Computed values

| formula | symmetry | method | result |
|---|---|---|---|
| Cd2OTe | I-42d, tetragonal | r²SCAN | mean onsite force constant of the cadmium atoms 97 N/m; mean onsite force constant of the oxygen atoms 133 N/m; mean onsite force constant of the tellurium atoms 100 N/m |
| InGeO3 | P-31m | r²SCAN | mean onsite force constant of the indium atoms 282 N/m; mean onsite force constant of the germanium atoms 439 N/m; mean onsite force constant of the oxygen atoms 222 N/m |
| alpha-cristobalite SiO2 | P41212, tetragonal | r²SCAN | mean onsite force constant of the silicon atoms 795 N/m; mean onsite force constant of the oxygen atoms 420 N/m |
| SrIr2P2 (strontium iridium phosphide) | P3221, trigonal | r²SCAN | mean onsite force constant of the strontium atoms 95 N/m; mean onsite force constant of the iridium atoms 254 N/m; mean onsite force constant of the phosphorus atoms 251 N/m |
| LaV(PO4)2 | C2, monoclinic | r2SCAN+U | mean onsite force constant of the lanthanum atoms 158 N/m; mean onsite force constant of the vanadium atoms 344 N/m; mean onsite force constant of the phosphorus atoms 995 N/m; mean onsite force constant of the oxygen atoms 339 N/m |
| RbMg4Sb3 | P4/mmm | r2SCAN+rVV10 | mean onsite force constant of the rubidium atoms 14 N/m; mean onsite force constant of the magnesium atoms 69 N/m; mean onsite force constant of the antimony atoms 91 N/m |
| ThCu2P2 (thorium copper phosphide) | P-3m1, trigonal | r²SCAN | mean onsite force constant of the thorium atoms 177 N/m; mean onsite force constant of the copper atoms 61 N/m; mean onsite force constant of the phosphorus atoms 151 N/m |
| Cu(SCN)2 | P-1 | r2SCAN+rVV10 | mean onsite force constant of the copper atoms 163 N/m; mean onsite force constant of the carbon atoms 762 N/m; mean onsite force constant of the nitrogen atoms 656 N/m; mean onsite force constant of the sulfur atoms 226 N/m |